DFT results

Q: What does r2SCAN meta-GGA give for a Pb-on-Hf substitution in monoclinic HfO2 (total magnetic moment 0 μB for q = 0 and 1 μB for q = -1) (remark: one charge is never the lowest (negative U); such values missed their lab check)?
A: The emission width at 0 K (electron capture at charge 0) is 0.58 eV.